Computed values

r2SCAN meta-GGA gives LaCr2B6 (Immm) an elastic constant (C44) of 216 GPa, an elastic constant (C55) of 203 GPa and an elastic constant (C66) of 206 GPa.

r2SCAN meta-GGA gives 33R-SiC (R3m) an elastic constant (C11) of 524 GPa, an elastic constant (C12) of 110 GPa, an elastic constant (C13) of 51.5 GPa, an elastic constant (C33) of 575 GPa, an elastic constant (C44) of 174 GPa and an elastic constant (C14) of 5.0 GPa.

r2SCAN meta-GGA gives Cu5 Ga7 Sc1 (Imm2) an elastic constant (C44) of 61.8 GPa, an elastic constant (C55) of 64.6 GPa and an elastic constant (C66) of 49.5 GPa.

r2SCAN meta-GGA gives Al3 Mg2 Pd1 (P6$_{3}$/mmc) an elastic constant (C11) of 157 GPa, an elastic constant (C12) of 62.0 GPa, an elastic constant (C13) of 48.5 GPa, an elastic constant (C33) of 196 GPa and an elastic constant (C44) of 50.5 GPa.

r2SCAN meta-GGA predicts that Au1 Pt1 Ti6 (Pm-3) has an elastic constant (C11) of 272 GPa, an elastic constant (C12) of 93.8 GPa and an elastic constant (C44) of 65.2 GPa.

r2SCAN meta-GGA predicts that O1 Zr4 (Cmce) has an elastic constant (C11) of 232 GPa, an elastic constant (C12) of 83.1 GPa, an elastic constant (C13) of 90.0 GPa, an elastic constant (C22) of 218 GPa, an elastic constant (C23) of 59.0 GPa and an elastic constant (C33) of 206 GPa.

r2SCAN+rVV10 predicts that Nd2(C2O4)3·6H2O (P-1) has an elastic constant (C24) of -3.8 GPa, an elastic constant (C25) of -2.1 GPa, an elastic constant (C26) of 1.8 GPa, an elastic constant (C34) of 19.1 GPa, an elastic constant (C35) of -8.0 GPa and an elastic constant (C36) of 1.5 GPa.

r2SCAN meta-GGA predicts that Nb4 Ta3 Zr1 (P4/mmm) has an elastic constant (C11) of 221 GPa, an elastic constant (C12) of 152 GPa, an elastic constant (C13) of 136 GPa, an elastic constant (C33) of 223 GPa, an elastic constant (C44) of 32.2 GPa and an elastic constant (C66) of 45.5 GPa.

r2SCAN meta-GGA predicts that C1 Dy2 Fe2 Si2 (C2/m) has an elastic constant (C46) of 5.4 GPa.

r2SCAN+rVV10 gives C$_{10}$H$_{14}$Cl$_{2}$MnN$_{2}$O$_{2}$ (P-1) an elastic constant (C45) of 0.9 GPa, an elastic constant (C46) of -1.0 GPa and an elastic constant (C56) of 0.7 GPa.

r2SCAN meta-GGA predicts that Fe2 Si2 Tm1 (I4/mmm) has an elastic constant (C11) of 190 GPa, an elastic constant (C12) of 118 GPa, an elastic constant (C13) of 84.4 GPa, an elastic constant (C33) of 258 GPa, an elastic constant (C44) of 79.2 GPa and an elastic constant (C66) of 104 GPa.

r2SCAN meta-GGA gives In3 Mg1 Sn4 Sr2 (P-4m2) an elastic constant (C11) of 50.5 GPa, an elastic constant (C12) of 44.0 GPa, an elastic constant (C13) of 31.3 GPa, an elastic constant (C33) of 59.3 GPa, an elastic constant (C44) of 5.5 GPa and an elastic constant (C66) of 3.4 GPa.